Within DFT-HSE06, titanium orthosilicate [#109] (remark: doubtful: it includes the strain energy of another functional's geometry) is found to have an energy of mixing from TiO2 and SiO2 in the P42/mnm structure of 82.94 meV/atom.